First-principles data

| formula | symmetry | case | functional | remark | result |
|---|---|---|---|---|---|
| BaSrZnWO<sub>6</sub> | F-43m | - | DFT-HSE06 | without LO-TO splitting | highest Γ-point phonon frequency 863 cm^-1 |
| Y<sub>2</sub>Hf<sub>2</sub>GeSi | P4mm | - | PET-OMat-S (machine-learned potential) | - | bulk elastic modulus 84 GPa |
| NbV<sub>2</sub>Si<sub>6</sub> | C222 | - | MS2 | doubtful: it includes the strain energy of another functional's geometry | formation energy from the elements -0.4 eV/atom |
| Al<sub>2</sub>B<sub>4</sub>N<sub>3</sub>P<sub>3</sub> | C222 | -1.5% [100] uniaxial strain | DFT-PBEsol | - | elastic strain energy 2.474 meV per atom; σ<sub>uniaxial</sub> (tensile > 0) -5.076 GPa |
| CsLi<sub>2</sub>VO<sub>4</sub> | I-42m | - | PET-MAD-S 1.6 (machine-learned potential) | without LO-TO splitting | highest Γ-point phonon frequency 820 cm^-1 |
| Ba2InPO6 | Fm-3m | - | DFT-HSE06 | - | cell volume per atom 12 Å³/atom |
| LaGa6Al | P4/mmm | - | HISS | - | cell volume per atom 20 Å³/atom |
| BaMgO<sub>2</sub> | P4/nmm | external pressure of 4 GPa | mBJ | - | computed E<sub>g</sub> 4.2 eV |
| AcLu<sub>3</sub>O<sub>6</sub> | Cm | - | DFT-PBEsol | - | ρ 10.09 g/cm³; mean NN distance 2.203 Å; cell parameter a 13.43 Å; unit cell dimension b 3.507 Å; c lattice constant 6.649 Å; lattice parameter β (conventional cell) 117.0 deg |
| WMoRhCu | Pmmm | with the lattice vectors of WMoRhPt | MACE-MPA-0 (machine-learned potential) | without LO-TO splitting | highest Γ-point phonon frequency 184 cm^-1 |
| Mn<sub>4</sub>Co<sub>3</sub>Ni | P4/mmm | - | DFT-PBEsol | - | formation energy from the elements 0.0 eV/atom |
| TaNbW2Mo8 | P-1 | +1.2% biaxial strain in the (100) plane | DFT-HSE06 | doubtful | elastic strain energy 6.500 meV per atom |